rhombohedral samarium oxide fluoride / r2SCAN / B_0 141 GPa
Ta2GaC MAX phase / r²SCAN, at 300 K with vibrations / equilibrium volume at 300 K (r2SCAN + phonons) 14.28 Å³ per atom
HgSnAs2 [I-42d] / HSE06 with spin-orbit coupling where it matters, at 300 K / HSE06 hole DOS mass 0.47 m0
HfTi5N4 [C2/m], (100) surface plane / r2SCAN / surface formation energy 1.71 J m-2
SmNi2Ge2 [I4/mmm], (001) surface, no spin / r2SCAN / surface formation energy 1.48 J m-2
TiP-type HfAs [P63/mmc] / r²SCAN+rVV10 / degree of current spin polarization (negative when minority-spin dominated) 0.00 % / √⟨v_F²⟩ 4.86 10⁵ m/s / lowest plasma frequency ω_p along any direction 2.36 eV / resistivity–MFP product 27.9 10⁻¹⁶ Ω m² / ρλ along the best axis 24.1 10⁻¹⁶ Ω m² / resistivity × electron MFP, worst axis 40.8 10⁻¹⁶ Ω m²
Mo2BeB [Amm2] / linear response in r²SCAN / electron-phonon coupling constant λ (r2SCAN) 0.46
Sr8P5I [I-4] / r²SCAN+rVV10 / volume 29.2 Å³ per atom
Ti2WIn [Fm-3m] / r2SCAN / B_0 159 GPa
ScNi3Si2 [C2/m] / r2SCAN (remark: the magnetic order is undecided) / net magnetization 0.04 μB/atom
CrV2S4 [C2/m], gap: HSE06, wavelength: 248, period: 100, width: 30, height: 150 / an index that was given by hand (remark: with an index that was given by hand) / wire-grid polarisation extinction ratio for 248 nm light 28.3 dB / pass-axis transmittance of the wire grid at 248 nm 45 % / film refractive index at 248 nm 1.98 / film k at 248 nm 2.19
LaPd2In [P63/mmc] / r2SCAN / r2SCAN square-wire resistivity ρ (w = 8 nm, T = 300 K, any SOC correction included) 27.8 μΩ·cm / r2SCAN Drude scattering time τ of electrons at 300 K, including any SOC correction 10.8 fs / phonon contribution to the resistivity at 77 K from Ziman's formula with the r2SCAN functional and any spin-orbit coupling (SOC) correction 4.25 μΩ·cm / r2SCAN plasma energy including any spin-orbit correction 4.76 eV / (1/ρ)(dρ/dT) of the phonon-limited resistivity at 300 K in r2SCAN with any SOC correction 0.343 % per K / ρ_max/ρ_min over crystal directions 2.57